Calculated properties

| Crystal | Space group | System | Functional | Remark | Result |
|---|---|---|---|---|---|
| MgCdSe2 | P3m1 | - | PBEsol | - | hole effective mass (harmonic mean over directions) 0.344 m_0 |
| HfSiC2 | R3m | - | LDA | doubtful | hole effective mass (harmonic mean over directions) 1.234 m_0 |
| c-BAs | - | under biaxial strain of -3% in the (001) plane | revPBE | - | hole effective mass (harmonic mean over directions) 0.225 m_0 |
| O3-NaRhO2 | R-3m | under biaxial strain of -3% in the (0001) plane | MS2 | - | hole effective mass (harmonic mean over directions) 2.777 m_0 |
| rock-salt SrO | - | under biaxial strain of +1% in the (111) plane | GLLB-SC | doubtful | hole effective mass (harmonic mean over directions) 1.212 m_0 |
| MgZnO2 | P-6m2 | under biaxial strain of -3% in the (0001) plane | PBE | - | hole effective mass (harmonic mean over directions) 0.999 m_0 |
| SrCaCd4P4 | C2/m | - | LDA | - | hole effective mass (harmonic mean over directions) 0.163 m_0 |
| AlBN2 | Cm | - | LDA | - | hole effective mass (harmonic mean over directions) 0.867 m_0; mixing energy relative to AlN and BN in the P63mc structure 332.0 meV/atom |
| CaZn2P2 | P-3m1 | - | LDA | - | hole effective mass (harmonic mean over directions) 0.210 m_0 |
| InAlSb2 | P-4m2 | constrained to the GaAlSb2 lattice | LDA | - | hole effective mass (harmonic mean over directions) 0.127 m_0 |
| In2GaP2As | I-4m2 | - | PBEsol | - | hole effective mass (harmonic mean over directions) 0.081 m_0 |
| BN | F-43m | - | r2SCAN | - | hole effective mass (harmonic mean over directions) 0.503 m_0 |
| Ca2MoWO8 | I-4 | - | r2SCAN | doubtful | hole effective mass (harmonic mean over directions) 2.107 m_0 |
| B1 BaSe | - | at a pressure of 6 GPa | WC | - | hole effective mass (harmonic mean over directions) 0.418 m_0 |
| wurtzite MgSe | P63mc | +2% (0001) biaxial strain, out-of-plane dimension fixed | PBE | - | hole effective mass (harmonic mean over directions) 0.490 m_0; strain energy 7.350 meV/atom; average in-plane stress (σ_xx + σ_yy)/2 (tensile > 0) 1.944 GPa |
| Ba3SrN2Br2 | Pm | - | PBEsol | doubtful | hole effective mass (harmonic mean over directions) 1.658 m_0 |